reaction Rh(Me-amd)(CO)2* + O* → Rh(CH3NC(CH3)NCH2)(CO)2* + OH* on Rh(111), Me-amd: N,N'-dimethylacetamidinate by harmonic transition-state theory on r²SCAN+rVV10//rev-vdW-DF2 (remark: the same calculation in rev-vdW-DF2 missed its lab check on barriers; the slab's lower magnetic state isn't used) => log10 of the forward rate constant in s⁻¹ (200 °C, per site at unit coverages) -1.3, log10 of the forward rate constant in s⁻¹ (300 °C, per site at unit coverages) 1.1, log10 of the forward rate constant in s⁻¹ (400 °C, per site at unit coverages) 2.8
the reaction Mo(CO)3* → Mo(CO)2* + CO* on Si-terminated Mo3Si(110) by harmonic transition-state theory on RPBE//rev-vdW-DF2 (remark: an earlier saddle may be higher) => log10 of the forward rate constant in s⁻¹ (200 °C) 5.4, log10 of the forward rate constant in s⁻¹ (300 °C) 6.6, log10 of the forward rate constant in s⁻¹ (400 °C) 7.4, log10 of the backward rate constant in s⁻¹ (300 °C, per site at unit coverages) 8.3
SiH2Cl(a) → SiHCl(a) + H(a) on the Cu(111) facet by harmonic transition-state theory on r²SCAN+rVV10//rev-vdW-DF2 (remark: the same calculation in rev-vdW-DF2 missed its lab check on barriers) => log10 of the forward rate constant in s⁻¹ (200 °C) 10.5, log10 of the forward rate constant in s⁻¹ (300 °C) 11.0, log10 of the forward rate constant in s⁻¹ (400 °C) 11.4, log10 of the backward rate constant in s⁻¹ (300 °C, per site at unit coverages) 11.1
the reaction SiHF3* → SiHF2* + F* on Si-terminated C54-TiSi2(111) by harmonic transition-state theory on RPBE//rev-vdW-DF2 (remark: a pose with a barely broken bond is lower; a lower path, on which other bonds change too, may exist) => log10 of the forward rate constant in s⁻¹ (200 °C) -3.1, log10 of the forward rate constant in s⁻¹ (300 °C) -0.5, log10 of the forward rate constant in s⁻¹ (400 °C) 1.4
CH3CH2CH(a) → CH3CH2C(a) + H(a) on the Mo(110) facet by harmonic transition-state theory on rev-vdW-DF2 (remark: this method missed its lab check on barriers) => log10 of the forward rate constant in s⁻¹ (200 °C) 12.0, log10 of the forward rate constant in s⁻¹ (300 °C) 12.3, log10 of the forward rate constant in s⁻¹ (400 °C) 12.5, log10 of the backward rate constant in s⁻¹ (300 °C, per site at unit coverages) 4.9
the reaction CH2CHCCH2O* → CHCHCCH2O* + H* on Ru(10-11) by harmonic transition-state theory on RPBE//rev-vdW-DF2 => log10 of the forward rate constant in s⁻¹ (200 °C) 10.9, log10 of the forward rate constant in s⁻¹ (300 °C) 11.3, log10 of the forward rate constant in s⁻¹ (400 °C) 11.7, log10 of the backward rate constant in s⁻¹ (300 °C, per site at unit coverages) 8.5
decomposition of adsorbed WO(OH) to adsorbed WO and adsorbed OH on the W(110) surface by harmonic transition-state theory on r²SCAN+rVV10//rev-vdW-DF2 (remark: the same calculation in rev-vdW-DF2 missed its lab check on barriers) => log10 of the forward rate constant in s⁻¹ (200 °C) 0.2, log10 of the forward rate constant in s⁻¹ (300 °C) 2.4, log10 of the forward rate constant in s⁻¹ (400 °C) 3.9, log10 of the backward rate constant in s⁻¹ (300 °C, per site at unit coverages) 9.1
the reaction cyclo[CH(SiCl3)CHCHCHCH]* → cyclo[CH(SiCl2)CHCHCHCH]* + Cl* on Si-terminated MnP-type RhSi(011) (axes b < a < c) by harmonic transition-state theory on r²SCAN+rVV10//rev-vdW-DF2 (remark: the same calculation in rev-vdW-DF2 missed its lab check on barriers) => log10 of the forward rate constant in s⁻¹ (200 °C) -1.9, log10 of the forward rate constant in s⁻¹ (300 °C) 0.8, log10 of the forward rate constant in s⁻¹ (400 °C) 2.8, log10 of the backward rate constant in s⁻¹ (300 °C, per site at unit coverages) -14.3, log10 of the reaction probability per collision from the gas (300 °C) -1.8
surface reaction MoOCl4* + SiH3* ⟶ MoOCl3* + SiH3Cl* on the Si-terminated tetragonal MoSi2(112) slab by harmonic transition-state theory on optB88-vdW//rev-vdW-DF2 (remark: the same calculation in rev-vdW-DF2 missed its lab check on barriers; the surface itself rearranges; the path may rise further; only an estimate, as no saddle converged) => log10 of the forward rate constant in s⁻¹ (200 °C, per site at unit coverages) 5.1, log10 of the forward rate constant in s⁻¹ (300 °C, per site at unit coverages) 6.2, log10 of the forward rate constant in s⁻¹ (400 °C, per site at unit coverages) 7.0
the reaction SiCl2I2* → SiCl2I* + I* on Si-terminated tetragonal WSi2(112) by harmonic transition-state theory on r²SCAN+rVV10//rev-vdW-DF2 (remark: the same calculation in rev-vdW-DF2 missed its lab check on barriers; an adsorbate has partly split) => log10 of the forward rate constant in s⁻¹ (200 °C) 11.7, log10 of the forward rate constant in s⁻¹ (300 °C) 11.7, log10 of the forward rate constant in s⁻¹ (400 °C) 11.8
the reaction CHCHCCHCHC* → CHCCHCHC* + CH* on Ni(111) by harmonic transition-state theory on RPBE//rev-vdW-DF2 (remark: the barrier may be too low, as DFT didn't follow the whole path) => log10 of the forward rate constant in s⁻¹ (200 °C) 6.2, log10 of the forward rate constant in s⁻¹ (300 °C) 7.5, log10 of the forward rate constant in s⁻¹ (400 °C) 8.4, log10 of the backward rate constant in s⁻¹ (300 °C, per site at unit coverages) 3.7
Hf(NH2)Br* → Hf(NH)Br* + H* on Hf/N-terminated HfN(100) by harmonic transition-state theory on rev-vdW-DF2 (remark: this method missed its lab check on barriers; the program warned about an electronic state; the barrier may be too low, as DFT didn't follow the whole path) => log10 of the forward rate constant in s⁻¹ (200 °C) 6.0, log10 of the forward rate constant in s⁻¹ (300 °C) 7.2, log10 of the forward rate constant in s⁻¹ (400 °C) 8.1, log10 of the backward rate constant in s⁻¹ (300 °C, per site at unit coverages) 3.0
dissociation of adsorbed Al(CH3CH(CH2)CH3)I2 into adsorbed AlI2 and adsorbed CH3CH(CH2)CH3 on Al/Sc-terminated Al3Sc(111) by harmonic transition-state theory on rev-vdW-DF2 (remark: this method missed its lab check on barriers) => log10 of the forward rate constant in s⁻¹ (200 °C) 0.1, log10 of the forward rate constant in s⁻¹ (300 °C) 2.2, log10 of the forward rate constant in s⁻¹ (400 °C) 3.8, log10 of the backward rate constant in s⁻¹ (300 °C, per site at unit coverages) 6.7, log10 of the reaction probability per collision from the gas (300 °C) 0.0
reaction TiBr* + H* → Ti* + HBr* on Al-terminated γ-TiAl(110) by harmonic transition-state theory on RPBE//rev-vdW-DF2 (remark: only an estimate, as no saddle converged) => log10 of the forward rate constant in s⁻¹ (200 °C, per site at unit coverages) -12.5, log10 of the forward rate constant in s⁻¹ (300 °C, per site at unit coverages) -8.0, log10 of the forward rate constant in s⁻¹ (400 °C, per site at unit coverages) -4.9, log10 of the backward rate constant in s⁻¹ (300 °C, per site at unit coverages) 12.2
the reaction SiH3F* → SiH2F* + H* on Co/Si-terminated CoSi(100) by harmonic transition-state theory on optB88-vdW//rev-vdW-DF2 (remark: the same calculation in rev-vdW-DF2 missed its lab check on barriers; it probably has a faster way to split) => log10 of the forward rate constant in s⁻¹ (200 °C) 10.9, log10 of the forward rate constant in s⁻¹ (300 °C) 11.2, log10 of the forward rate constant in s⁻¹ (400 °C) 11.4, log10 of the backward rate constant in s⁻¹ (300 °C, per site at unit coverages) 9.6, log10 of the reaction probability per collision from the gas (300 °C) 0.0
*SiHCH3 decomposition to *CH3 + *SiH over the Si-terminated (021) facet of ZrSi2 (lattice constants c < a < b) by harmonic transition-state theory on r²SCAN+rVV10//rev-vdW-DF2 (remark: the same calculation in rev-vdW-DF2 missed its lab check on barriers) => log10 of the forward rate constant in s⁻¹ (200 °C) -3.8, log10 of the forward rate constant in s⁻¹ (300 °C) -0.9, log10 of the forward rate constant in s⁻¹ (400 °C) 1.1, log10 of the backward rate constant in s⁻¹ (300 °C, per site at unit coverages) -5.4
reaction Co(acac)* + O* → Co* + CH3C(O)2CHC(CH3)O* on Co(0001), acac: acetylacetonate by harmonic transition-state theory on r²SCAN+rVV10//rev-vdW-DF2 (remark: the same calculation in rev-vdW-DF2 missed its lab check on barriers; only an estimate, as no saddle converged) => log10 of the forward rate constant in s⁻¹ (200 °C, per site at unit coverages) -1.1, log10 of the forward rate constant in s⁻¹ (300 °C, per site at unit coverages) 1.2, log10 of the forward rate constant in s⁻¹ (400 °C, per site at unit coverages) 2.9, log10 of the backward rate constant in s⁻¹ (300 °C, per site at unit coverages) 4.9
reaction Ru(dmbd)* → Ru* + dmbd* on Al-terminated RuAl(100), dmbd: 2,3-dimethylbutadiene by harmonic transition-state theory on optB88-vdW//rev-vdW-DF2 (remark: the same calculation in rev-vdW-DF2 missed its lab check on barriers; DFT didn't follow the whole path) => log10 of the forward rate constant in s⁻¹ (200 °C) -0.9, log10 of the forward rate constant in s⁻¹ (300 °C) 1.3, log10 of the forward rate constant in s⁻¹ (400 °C) 2.9, log10 of the backward rate constant in s⁻¹ (300 °C, per site at unit coverages) 6.3
reaction Al(dmap)Cl2* → AlCl2* + dmap* on Al/Ni-terminated NiAl(110), dmap: 1-dimethylamino-2-propoxide by harmonic transition-state theory on RPBE//rev-vdW-DF2 (remark: an adsorbate has partly split; DFT didn't follow the whole path) => log10 of the forward rate constant in s⁻¹ (200 °C) 1.2, log10 of the forward rate constant in s⁻¹ (300 °C) 3.3, log10 of the forward rate constant in s⁻¹ (400 °C) 4.8
the reaction Ti(HBr)(NH)Br* → Ti(NH)Br* + HBr* on N/Ti-terminated TiN(100) by harmonic transition-state theory on r²SCAN+rVV10//rev-vdW-DF2 (remark: the same calculation in rev-vdW-DF2 missed its lab check on barriers; freeing the products takes more than this barrier; a reactant or product has no intact minimum) => log10 of the forward rate constant in s⁻¹ (200 °C) 11.9, log10 of the forward rate constant in s⁻¹ (300 °C) 12.0, log10 of the forward rate constant in s⁻¹ (400 °C) 12.1
hydrogen-transfer step N2H4* + Me-amd* → NH2NH* + HMe-amd* over Ir(111), HMe-amd: N,N'-dimethylacetamidine, Me-amd: N,N'-dimethylacetamidinate by harmonic transition-state theory on optB88-vdW//rev-vdW-DF2 (remark: the same calculation in rev-vdW-DF2 missed its lab check on barriers; the barrier may be too low, as DFT didn't follow the whole path) => log10 of the forward rate constant in s⁻¹ (200 °C, per site at unit coverages) 6.2, log10 of the forward rate constant in s⁻¹ (300 °C, per site at unit coverages) 7.2, log10 of the forward rate constant in s⁻¹ (400 °C, per site at unit coverages) 7.9, log10 of the backward rate constant in s⁻¹ (300 °C, per site at unit coverages) 8.5
the reaction Ta(NH)F4* + H* → Ta(NH)F3* + HF* on N-terminated ε-TaN(10-11) by harmonic transition-state theory on optB88-vdW//rev-vdW-DF2 (remark: the same calculation in rev-vdW-DF2 missed its lab check on barriers; only an estimate, as no saddle converged; a reactant or product has no intact minimum) => log10 of the forward rate constant in s⁻¹ (200 °C, per site at unit coverages) -13.9, log10 of the forward rate constant in s⁻¹ (300 °C, per site at unit coverages) -9.0, log10 of the forward rate constant in s⁻¹ (400 °C, per site at unit coverages) -5.6
the reaction SiIOC(CH3)(CHC(CH3)(O))* → SiOC(CH3)(CHC(CH3)(O))* + I* on Si-terminated NiSi2(111) by harmonic transition-state theory on rev-vdW-DF2 (remark: this method missed its lab check on barriers; close to its periodic image, so may depend on the cell's size) => log10 of the forward rate constant in s⁻¹ (200 °C) 9.7, log10 of the forward rate constant in s⁻¹ (300 °C) 10.2, log10 of the forward rate constant in s⁻¹ (400 °C) 10.5, log10 of the backward rate constant in s⁻¹ (300 °C, per site at unit coverages) 9.5
elementary step CHCHCCCHCH* → CHCHCCCH* + CH* on Si-terminated IrSi(011) (b < a < c setting) by harmonic transition-state theory on r²SCAN+rVV10//rev-vdW-DF2 (remark: the same calculation in rev-vdW-DF2 missed its lab check on barriers) => log10 of the forward rate constant in s⁻¹ (200 °C) -6.6, log10 of the forward rate constant in s⁻¹ (300 °C) -3.1, log10 of the forward rate constant in s⁻¹ (400 °C) -0.7, log10 of the backward rate constant in s⁻¹ (300 °C, per site at unit coverages) 6.9